Calculated properties

theta-Al2O3, (H_i + V_Al) complex, charge -2, Cs symmetry, local vibrational mode: the only one, mainly a stretch of O-H by r2SCAN -> fractional contribution of the defect's hydrogen atom to the kinetic energy of the mode 0.94, normalized kinetic energy distribution (KED) weight in the mode for a neighboring O atom 0.97 Å away from the defect's H 0.06